Ga3As2P (I-4m2, tetragonal), (100) surface, 10.0 Å slab
functional: DFT-LDA
electron affinity: 4.47 eV

Ge3Si5 (Cm, monoclinic), Ga incorporated on the Si sublattice (site 3 of 5), 1 out of 20
functional: DFT-LDA
remark: doubtful
average distance from the dopant site to its 4 nearest neighbors: 2.393 Å

Na4SSe (P4/mmm, tetragonal), (101) surface, 11.5 Å slab
functional: DFT (PBEsol)
electron affinity: 1.82 eV

hafnium oxysulfide (P2_13, cubic), (001) surface, 8.4 Å slab
functional: DFT (PBEsol)
average nearest-neighbor distance ⟨d_NN⟩: 2.135 Å
slab thickness between the outermost nuclei: 6.962 Å
closest atom–atom distance: 1.896 Å

NiSb2 (Pnnm), (001) surface, 7.8 Å film
functional: DFT-LDA
electron work function: 4.74 eV

demicheleite-(I) (bismuth sulfoiodide), (010) surface, 8.3 Å slab
functional: PW91
remark: doubtful: it includes the strain energy of another functional's geometry
surface energy: 0.22 J m-2

MoSeTe (P6_3mc, hexagonal), 2D slab, 1L
functional: HSEsol
remark: doubtful
electron affinity: 3.37 eV

SrCa (P4/mmm, tetragonal), (110) surface, 14.4 Å slab
functional: AM05
calculated band-gap energy: 0.00 eV

PdCoNi5AgIn4 (Pmm2)
functional: DFT (PBE)
volume: 17.0 A^3/atom

Bi3SbS2Te4 (Cm), (010) surface, 6.3 Å film
functional: DFT-LDA
calculated E_g^dir: 0.590 eV

chromium(III) oxychloride (Pmmn, orthorhombic), 2D slab, 2 layers thick
functional: rev-vdW-DF2
net magnetic moment μ: 1.00 Bohr magnetons per atom

Mn2FeCo3Ni6 (Pmm2, orthorhombic), Li incorporated on the Ni sublattice (site 5 of 6), Li doping level: 8.33%
functional: DFT (PBEsol)
DOS within ~0.4 eV of E_F: 1.115 states/eV per atom
DOS spin polarization near E_F: -18.99 %
net spin magnetic moment per cell: 32.39 μB
largest atomic spin magnetic moment: 3.139 μB

ZrSn3Se8 (P-3m1, trigonal), 2D slab, 2 layers thick
functional: HSE06 hybrid DFT
calculated band-gap energy: 0.95 eV

InAlP2 (R3m, rhombohedral), Te incorporated on the P sublattice (site 5 of 8), Te doping level: 12.5%
functional: DFT (PBE)
unit-cell parameter a: 4.091 Å
unit cell dimension c: 82.19 Å
average distance from the dopant site to its 4 nearest neighbors: 2.746 Å
ΔV/V (per-atom volumes): 5.431 %

As2Sb2Br5ClI6, 2D slab
functional: r2SCAN meta-GGA
remark: doubtful
electron affinity: 3.89 eV

cubic scandium nitride, (001) surface, 8.9 Å slab
functional: DFT (PBEsol)
average nearest-neighbor distance ⟨d_NN⟩: 2.171 Å
slab thickness between the outermost nuclei: 6.595 Å
closest atom–atom distance: 2.161 Å